Computed values

When Ca5MgSe6 (P-62m, hexagonal) is calculated with r2SCAN, the volume is 30.7 Å³/atom.
When Y5Si3 (I4/mcm, tetragonal) is calculated with vdW-DF-C09, the density of states within about 0.4 eV of the Fermi level is 1.103 states/eV per atom.